vdW-DF-cx run on AgSe2NbO7 (space group Cmcm), Te substituting for Se, 1 in 8 (remark: doubtful: it includes the strain energy of another functional's geometry) finished: substitution energy = -0.86 eV